First-principles data

crystal, space group, system, method, "shortest Cl–P bond length, q = +1 [Å]", "shortest Cl–Al bond length, q = -1 [Å]"
ordered Ga0.25Al0.75P, "P-43m, cubic", "Cl_{i} defect, alloy with an ordered atomic arrangement", DD-RSH-CAM, 2.10, 2.31